compound & symmetry & case & theory & formation energy [eV atom⁻¹] & experiment \\
\hline
trigonal Ni2InSb3 & P3 & - & r2SCAN+rVV10 & -0.19 & - \\
Al2Sn3N4 & R3m & - & r2SCAN+rVV10 & -0.66 & - \\
monoclinic BiCu4O3 & P21/c & - & r2SCAN+rVV10 & -0.65 & - \\
orthorhombic VO(OH) & Pmn21 & - & r²SCAN & -2.04 & - \\
triclinic ScMo2N3 & P1 & spin-restricted & r²SCAN & -1.03 & - \\
hexagonal ThN & P-6m2 & - & r²SCAN & -1.30 & ThN (Fm-3m): formation enthalpy -90.6 kcal/mol (298 K, derived using literature Th3N4 formation enthalpy and assumed heat capacity change, N2 equilibrium pressure) \\
monoclinic Cu2MoO5 & C2/m & - & r2SCAN+U & -1.36 & - \\
monoclinic Li2Al2CrO5 & C2/m & - & r2SCAN+U & -2.78 & - \\
orthorhombic P4S5 & P212121 & - & r2SCAN+rVV10 & -0.14 & P4S5 (P21): formation enthalpy -72.8 kcal/mol (298 K) \\
trigonal ErY3Cu4Ge4 & P3m1 & spin-restricted & r2SCAN+rVV10 & -0.78 & - \\
triclinic BaGa2MoS6 & P1 & - & r²SCAN & -1.23 & - \\
orthorhombic RbNiO2 & Cmce & - & r²SCAN & -1.25 & - \\